## Pd4ScAs2 (#136), (001)-oriented surface, 8.0-Å-thick slab
r2SCAN results
calculated band-gap energy: 0.0 eV

## MoW3 (#139), (100)-oriented surface, 8.9-Å-thick slab
r2SCAN results
vacuum work function: 4.8 eV

## chalcopyrite CuInS2 (I-42d), V substituting for In, 1 in 8
HSE06 results
calculated largest Eg near the Fermi energy: 1.623 eV
calculated ε(lowest unoccupied) − ε(highest occupied): 1.623 eV
net spin magnetisation per cell: 2 μB
highest spin moment of any atom: 1.837 μB
measured: undoped CuInS2 (chalcopyrite, I-42d): band gap 1.54 eV

## MgPtIn (I4mm), (100) surface, 8.7 Å film
BEEF-vdW results
vacuum work function: 4.1 eV

## CuNiRu2 (#123), neutral point defect V_{Cu}, 36 atoms per supercell, pure elements as reference
r2SCAN results
formation energy E_f: 1.4 eV

## Zn6Ag5Au (#2), neutral point defect V_{Zn} (12-fold site), periodic cell with 24 atoms
rev-vdW-DF2 results
remark: doubtful: the k-mesh, or the interpolation on it, may be too coarse
mean density of states in a window of roughly ±0.4 eV centred on EF: 0.268 states/eV per atom

## Hf3SiN, (110) film, about 10 Å thick (on the ordered crystal's own axes)
HSE06 results
calculated band-gap energy: 0.0 eV

## TiZr3N4 (#139), point defect P_{N} (next to 1 Ti and 5 Zr), 1 out of 16
r2SCAN results
unit cell dimension a: 4.579 Å
length of lattice vector c: 9.088 Å
average distance from the dopant site to its 6 nearest neighbors: 2.414 Å
relative change in volume per atom: 3.517 %